{"compound": "AgAlGeO4", "space_group": "I-4", "method": "DFT-HSE06", "calculated band gap [eV]": 3.5}
{"compound": "CsH2I", "space_group": "No. 59", "system": "(001)-plane biaxial strain: +1.6%", "method": "WC", "volume [Å³/atom]": 31}
{"compound": "In4SbAs5", "space_group": "Imm2", "system": "on the lattice of In4GaAs5", "method": "DFT-r2SCAN", "lowest optical phonon at the zone centre (negative if imaginary) [cm⁻¹]": -33.50}
{"compound": "Hf3RhCu2", "space_group": "P4/mmm", "method": "SevenNet-l3i5 (machine-learned potential)", "bulk modulus [GPa]": 152}
{"compound": "Cu2AlInSeSTe2", "space_group": "No. 1", "method": "PET-MAD-S 1.6+D3(BJ) (machine-learned potential)", "volume [Å³/atom]": 24}
{"compound": "Y3ScO", "space_group": "No. 221", "method": "DFT-r2SCAN", "density [g/cm³]": 4.688, "mean distance to the nearest neighbour [Å]": 2.641, "lattice constant a [Å]": 4.878, "mean distance from the Sc site to its 12 nearest neighbours [Å]": 3.449}
{"compound": "La2PtSi3", "space_group": "No. 44", "method": "HISS", "density of states within about 0.2 eV of the Fermi level [states/eV per atom]": 0.330}
{"compound": "half-Heusler MgPtSb", "space_group": "No. 216", "system": "(110)-plane biaxial strain: +1%", "method": "PET-OMat-S (machine-learned potential)", "lowest optical phonon at the zone centre (negative if imaginary) [cm⁻¹]": 116.8}
{"compound": "Sc2PdCuAl4", "space_group": "Amm2", "method": "PET-MAD-S 1.6 (machine-learned potential)", "volume [Å³/atom]": 17}
{"compound": "VZrS3Se", "space_group": "No. 8", "method": "r2SCAN+D3(BJ)", "calculated band gap [eV]": 0.0}
{"compound": "Mg2CuGaSe4", "space_group": "No. 121", "method": "DFT-PBEsol", "elastic Debye temperature [K]": 248.2}
{"compound": "ZrTe2S6", "space_group": "C2/m", "method": "HSE06+D3(BJ)", "energy of formation [eV/atom]": -0.6}